Calculated properties

Q: What does r²SCAN+rVV10 give for AgLi3I4 (Pmn21)?
A: The volume per atom is 32.6 Å³/atom.